DFT results

compound  symmetry  functional  result
Ba3Au2Al2  Immm  r2SCAN  unscreened plasma energy of free electrons 3.00 eV; least unscreened plasma energy over polarisations 2.06 eV; lowest plasmon 8.46 eV; plasmonic quality −ε1/ε2 at 633 nm 0.57; sunlight absorbed by an opaque piece 42 %; daylight through a 10 nm film 42 %
tetragonal Co1 Ga2 Ni1  P4/mmm, no. 123  r2SCAN  unscreened plasma energy of free electrons 6.27 eV; least unscreened plasma energy over polarisations 5.71 eV; lowest plasmon 18.09 eV; sunlight absorbed by an opaque piece 45 %; daylight through a 10 nm film 38 %; width of hyperbolic range 0.00 eV
orthorhombic Ir2 Mg1 Pt1 Y3 Zn2  Amm2, no. 38  r2SCAN  unscreened plasma energy of free electrons 3.50 eV; least unscreened plasma energy over polarisations 3.04 eV; lowest plasmon 13.24 eV; plasmonic quality −ε1/ε2 at 633 nm 0.33; sunlight absorbed by an opaque piece 39 %; daylight through a 10 nm film 26 %
triclinic Nb1 Ti2 Zn2  P-1, no. 2  r2SCAN  unscreened plasma energy of free electrons 2.58 eV; least unscreened plasma energy over polarisations 2.23 eV; lowest plasmon 16.05 eV; sunlight absorbed by an opaque piece 40 %; daylight through a 10 nm film 19 %; width of hyperbolic range 0.00 eV
hexagonal Ag1 S2 Ta1  P63/mmc, no. 194  r2SCAN  unscreened plasma energy of free electrons 1.57 eV; least unscreened plasma energy over polarisations 1.43 eV; lowest plasmon 20.40 eV; interband onset 0.64 eV; sunlight absorbed by an opaque piece 62 %; daylight through a 10 nm film 38 %
tetragonal Ag1 Bi3 Pd4 Sr2  P-4m2, no. 115  r2SCAN+rVV10  unscreened plasma energy of free electrons 4.01 eV; least unscreened plasma energy over polarisations 2.80 eV; lowest plasmon 10.96 eV; plasmonic quality −ε1/ε2 at 633 nm 0.26; sunlight absorbed by an opaque piece 45 %; daylight through a 10 nm film 41 %
Sr2Pd2Al  C2/c  r2SCAN  unscreened plasma energy of free electrons 2.64 eV; least unscreened plasma energy over polarisations 1.98 eV; lowest plasmon 7.48 eV; plasmonic quality −ε1/ε2 at 633 nm 0.69; sunlight absorbed by an opaque piece 37 %; daylight through a 10 nm film 39 %
orthorhombic Ni2 Pd2 Pt1  Immm, no. 71  r2SCAN  unscreened plasma energy of free electrons 5.57 eV; least unscreened plasma energy over polarisations 4.62 eV; plasmonic quality −ε1/ε2 at 633 nm 0.77; sunlight absorbed by an opaque piece 27 %; daylight through a 10 nm film 21 %; width of hyperbolic range 0.00 eV
tetragonal Fe2 Ni1 Ta1  P4/mmm, no. 123  r2SCAN  unscreened plasma energy of free electrons 4.16 eV; least unscreened plasma energy over polarisations 4.07 eV; lowest plasmon 16.68 eV; sunlight absorbed by an opaque piece 42 %; daylight through a 10 nm film 12 %; width of hyperbolic range 0.00 eV
monoclinic La1 Mg2 Ni2  C2/m, no. 12  r2SCAN  unscreened plasma energy of free electrons 4.00 eV; least unscreened plasma energy over polarisations 3.50 eV; lowest plasmon 11.16 eV; plasmonic quality −ε1/ε2 at 633 nm 0.33; sunlight absorbed by an opaque piece 38 %; daylight through a 10 nm film 27 %
orthorhombic Al1 In2 Pd8  Immm, no. 71  r2SCAN  unscreened plasma energy of free electrons 5.05 eV; least unscreened plasma energy over polarisations 4.47 eV; plasmonic quality −ε1/ε2 at 633 nm 0.58; sunlight absorbed by an opaque piece 34 %; daylight through a 10 nm film 29 %; width of hyperbolic range 0.00 eV
cubic Te  Pm-3m, no. 221  r2SCAN+rVV10  unscreened plasma energy of free electrons 10.97 eV; lowest plasmon 5.46 eV; plasmonic quality −ε1/ε2 at 633 nm 14; sunlight absorbed by an opaque piece 2 %; daylight through a 10 nm film 29 %; mean interband ε2 from 800 to 2500 nm 14